rock-salt strontium selenide by MS2 => Γ-point TO mode frequency 139 cm⁻¹ [observed: zone-centre TO phonon 141 cm⁻¹]